First-principles data

The (001) surface of SrPb2F6 (space group Immm) (18.6 Å film) was studied in HSE06, where its surface formation energy equals 0.26 J/m2.

Within optB88-vdW, Ga_{Al} in Ba₂WAlO₆ (space group Fm3̄m) (1-in-4 replacement) is found to have a mean density of states in a window of roughly ±0.4 eV centred on EF of 0.476 states/eV per atom.

The (101) surface of Pd5Ag (space group P4/mmm) (10.7 Å film) was studied in PBEsol, where its mean density of states in a window of roughly ±0.2 eV centred on EF equals 1.709 states/eV per atom.

a Mg₆InGa₅(010) slab (space group C2/m) (6.4 Å thin film) was studied in HSEsol, where its vacuum work function equals 3.88 eV.

Nb₃Te₂ (space group I4/mmm) was studied in HSE06+D3(BJ), where its mean density of states in a window of roughly ±0.4 eV centred on EF equals 0.395 states/eV per atom.

Within MS-B86bl, an InGa₂N₂As(100) slab (space group Imm2) (6.9 Å thin film) is found to have a mean density of states in a window of roughly ±0.2 eV centred on EF of 0.050 states/eV per atom.

Within PBEsol, CsGaBiH (space group P3m1) is found to have a lowest ω_opt(Γ) (< 0 if imaginary) of 57.46 cm^-1.

a FeIr₈(100) slab (space group I4/mmm) (8.1 Å thin film) was studied in PBEsol, where its mean density of states in a window of roughly ±0.2 eV centred on EF equals 1.184 states/eV per atom, its degree of spin polarisation around EF equals -1.29 % and its maximum site-projected spin moment equals 2.279 Bohr magnetons.

Within PBEsol, W substituting for Pu in Na3PuO4 (space group Fmmm) (1 in 4) is found to have a net spin magnetization integrated over the cell of 10 Bohr magnetons and a maximum site-projected spin moment of 2.926 Bohr magnetons.

Within HSE06, Ba4Hf2ZrTiS12 (space group I4mm) (remark: doubtful: it includes the strain energy of another functional's geometry) is found to have an energy relative to the composition-weighted average of Ba₂HfTiS₆ and Ba₂HfZrS₆ in their P4mm forms of 5.294 meV atom⁻¹.

Within r2SCAN, neutral Pt_{Sn} in ScRuPtSn (space group I4̄m2) (32-atom simulation cell, with respect to the elemental phases) is found to have an energy of formation of 0.70 eV.

Within PBEsol, Hf_{Cr} in L12 CrPt₃ (1-in-8 replacement) is found to have a mean density of states in a window of roughly ±0.4 eV centred on EF of 1.033 states/eV per atom, a degree of spin polarisation around EF of 59.68 %, a net spin magnetization integrated over the cell of 18.76 Bohr magnetons and a maximum site-projected spin moment of 2.811 Bohr magnetons.

Within PBEsol, the (100) surface of TaCu (space group P4/nmm) (11.1 Å film) is found to have a vacuum work function of 4.30 eV.

Mn_{Cu} (next to 6 Cu, 3 Mg and 3 Sr) in SrMg₃Cu₈ (space group P3m1) (1-in-24 replacement) was studied in HSE06, where its mean density of states in a window of roughly ±0.4 eV centred on EF equals 0.324 states/eV per atom, its degree of spin polarisation around EF equals -3.81 %, its net spin magnetization integrated over the cell equals 4.428 Bohr magnetons and its maximum site-projected spin moment equals 4.461 Bohr magnetons.

a MgCd₂STe₂(010) slab (space group Cm) (4.4 Å thin film) was studied in HSE06, where its calculated min. direct gap equals 3.256 eV.

Within r2SCAN, an In₃AsSb₂(100) slab (space group C2/m) (9.1 Å thin film) is found to have a mean density of states in a window of roughly ±0.2 eV centred on EF of 0.386 states/eV per atom.

Within PBEsol, an Al₂B₂P₃Sb(112̄0) slab (space group R3m) (3.7 Å thin film) is found to have a calculated band gap Eg of 0.62 eV.

a Zr₅RuFe₄(101) slab (space group P4/mmm) (12.4 Å thin film) was studied in r2SCAN, where its net spin moment equals 0.47 μ_B/atom.

Within r2SCAN, TiCuAgF₈ (space group P3m1) is found to have a cell volume per atom of 12.9 Å3/atom.

a D011 NiAl₃(001) slab (9.6 Å thin film) was studied in r2SCAN, where its nearest-neighbor distance averaged over all atoms equals 2.353 angstrom, its vertical distance between the film's topmost and bottommost nuclei equals 7.684 angstrom and its separation of the closest pair of atoms equals 2.261 angstrom.

BaSrNiMoO₆ (space group F4̄3m) was studied in MACE-MPA-0 (machine-learned potential), where its GH equals 69.28 GPa, its VRH Young's modulus equals 176.4 GPa, its maximum zone-centre vibrational frequency of the computational cell equals 776.2 cm^-1, its VRH Poisson's ratio equals 0.273, its longitudinal sound velocity vl (polycrystalline) equals 6.094 km/s and its polycrystalline transverse sound velocity equals 3.405 km/s.

a Ta₂WSi₂(101) slab (space group P4/mbm) (12.4 Å thin film) was studied in HSE06 (remark: doubtful: it includes the strain energy of another functional's geometry), where its surface formation energy equals 2.59 J/m2.

Within PET-OMAD-S (machine-learned potential), neutral Cᵢ in Ca₃Pt₃Cu (space group Cmcm) (42-atom simulation cell, with respect to the elemental phases) is found to have an energy of formation of 1.84 eV.

Within HSE06, neutral v_{Ir} (next to 5 Ir and 7 Rh) in Ir₂Rh₃ (space group P1̄) (Rh-rich environment, 30 atoms per supercell) (remark: doubtful: it includes the strain energy of another functional's geometry) is found to have an energy of formation of 2.00 eV.